Calculated properties

1. rhombohedral Bi(0001)/orthorhombic perovskite BaTiO$_3$(010) interface: r2SCAN+rVV10 with HSE06 band edges (remark: this method failed a lab check: a barrier's change between two metals on one substrate) electron barrier 0.565 eV, hole barrier 2.95 eV
2. Pm-3m CoAl(100) on Fm-3m TaC(100): r2SCAN+rVV10 work of separation 4.23 J/m², shortest distance across 1.89 Å, contact potential 0.637 eV